DFT results

RPBE ΔSCF on r2SCAN+rVV10 geometries run on bare Rh(111) surface, C atom (bonded to 2 H, C and S) of intact adsorbed BuSH, adsorption density 1.01 nm⁻² (remark: its lab check passed, but had no case like this; at best metastable, as a reacted form is lower) finished: binding energy Eb of the carbon 1s level with respect to the Fermi energy after calibration to one experimental line = 284.97 eV
RPBE ΔSCF on r2SCAN+rVV10 geometries run on bare Ir(111) surface, C atom (bonded to N and 2 C, and to Ir of the surface; one of 2 alike) of intact adsorbed benzotriazole, adsorption density 0.98 nm⁻² (remark: its lab check passed, but had no case like this) finished: binding energy Eb of the carbon 1s level with respect to the Fermi energy after calibration to one experimental line = 285.29 eV
r2SCAN ΔSCF on r2SCAN+rVV10 geometries run on (101) face of alpha-cristobalite SiO2 carrying 4.9 hydroxyls per square nanometre as single silanols, C atom (in a molecule with no bond to the surface; bonded to 3 H and C; one of 6 alike) of intact adsorbed SiH2(NHtBu)2, adsorption density 0.61 nm⁻² (remark: its lab check passed, but had no case like this) finished: C 1s binding energy (referenced to the vacuum level of the adsorbate-free surface, calibrated to one measured line) = 290.40 eV
PBEsol ΔSCF on r2SCAN+rVV10 geometries run on bare Ru(0001), C atom (in C2H5; bonded to 3 H and C) of the adsorbed product of the step ZnEt2 → ZnEt* + Et*, coverage 0.99 per nm² (remark: its lab check passed, but had no case like this; the product may have lower forms) finished: binding energy Eb of the carbon 1s level with respect to the Fermi energy after calibration to one experimental line = 284.41 eV